Calculated properties

Within PET-MAD-S 1.6 (machine-learned potential), Cs2NaZnF6 (Fm-3m) is found to have a volume of 16.4 Å³/atom.
Cu$_{2}$HgTiS$_{4}$ (I$\bar{4}$2m) was studied in MS2, where its computed smallest direct gap equals 0.624 eV.
Within DFT-r2SCAN, Cs$_{2}$NpCl$_{6}$ (Fm$\bar{3}$m) (remark: doubtful) is found to have a shear modulus (Hill average) of 5.51 GPa, a Young's modulus (Hill average) of 14.17 GPa, an elastic constant C11 of 16.53 GPa, an elastic constant C12 of 8.19 GPa, an elastic constant C44 of 6.65 GPa and a Poisson's ratio (Hill average) of 0.285.
Within MS-PBEl, VWIn (P3m1) is found to have a volume of 16.4 Å³/atom.
Within SevenNet-l3i5 (machine-learned potential), Mn$_{4}$GaSn$_{3}$ (R3) is found to have a lowest optical phonon at the zone centre (negative if imaginary) of 45.53 cm⁻¹.
Sb3AlN2As2 (P3m1) was studied in DFT-r2SCAN (remark: doubtful: the gap is so narrow that the bands may be inverted), where its mean electron effective mass equals 0.55 m_e.
Within DFT-PBEsol, Zr3W3Ir2 (Pmm2) is found to have a lowest optical phonon at the zone centre (negative if imaginary) of 64.99 cm⁻¹.
Within GFN1-xTB (tight binding), HfSi$_{5}$N$_{8}$ (I$\bar{4}$) (+3% biaxial strain in the (001) plane) is found to have an energy relative to the unstrained cell of 14.08 meV/atom and a mean in-plane stress, positive in tension of 6.773 GPa.
Cu$_{6}$Pb (R$\bar{3}$m) was studied in r2SCAN-L, where its volume equals 14.4 Å³/atom.
AuCuIn$_{2}$O$_{2}$Se$_{2}$ (P$\bar{4}$m2) was studied in sX-LDA, where its computed band gap equals 0.00 eV.
ZrSeTe (P3m1) (+2.4% biaxial strain in the (0001) plane, other dimensions held) was studied in optB88-vdW, where its density of states within about 0.2 eV of the Fermi level equals 0.186 states/eV per atom.
Within DFT-HSE06, ordered InGaSn$_{0.5}$Ge$_{0.5}$Se$_{3}$ (Amm2) (+2.25% biaxial strain in the (001) plane, other dimensions held) is found to have a density of states within about 0.4 eV of the Fermi level of 0.336 states/eV per atom.
Within DFT-r2SCAN, Ga5AlP2Sb4 (C2) (-0.8% biaxial strain in the (001) plane) is found to have a computed smallest direct gap of 0.927 eV.
Within PET-OMAD-S+D3(BJ) (machine-learned potential), CsYHgSe$_{3}$ (Cmcm) (+1.5% uniaxial strain along [010], other dimensions held) is found to have an energy relative to the unstrained cell of 0.727 meV/atom and a uniaxial stress, positive in tension of 0.564 GPa.
Within DFT-r2SCAN, Sr$_{3}$MoO$_{6}$ (P2$_{1}$/c) is found to have a mean electron effective mass of 1.07 m_e.
Within rev-vdW-DF2, PtSSe (R$\bar{3}$m) (R-3m order with 38% unlike pairs) is found to have a volume of 20.4 Å³/atom.
NaO2Cl (C2/c) was studied in DFT-PBEsol (remark: doubtful), where its hole mass (harmonic mean over directions) equals 4.121 m_e.
Mg$_{6}$Ag$_{2}$Ga (P$\bar{3}$m1) was studied in PET-MAD-S 1.6 (machine-learned potential) (remark: without LO-TO splitting), where its highest zone-center phonon frequency equals 288 cm-1.
ZrV2N (P4/nmm) was studied in DFT-PBEsol, where its density of states within about 0.2 eV of the Fermi level equals 0.807 states/eV per atom.
ScSbSeTe$_{2}$ (R3m) was studied in PET-OMat-S+D3(BJ) (machine-learned potential), where its lowest optical phonon at the zone centre (negative if imaginary) equals 23.46 cm⁻¹.
Ca$_{2}$CdTe$_{3}$ (Immm) (on the lattice of Ca2MgTe3) was studied in mTASK, where its hole mass (harmonic mean over directions) equals 0.435 m_e.
Within DFT-r2SCAN, YHf$_{4}$Co$_{5}$ (P4/mmm) is found to have a density of states within about 0.2 eV of the Fermi level of 0.898 states/eV per atom.
C10H12P2O4 (P-1) was studied in HSE06+D3(BJ), where its computed smallest direct gap equals 4.852 eV and its hole mass (harmonic mean over directions) equals 2.223 m_e.
Within r2SCAN+D3(BJ), C4H8N10S8 (P-1) (remark: doubtful) is found to have a mean electron effective mass of 1.91 m_e.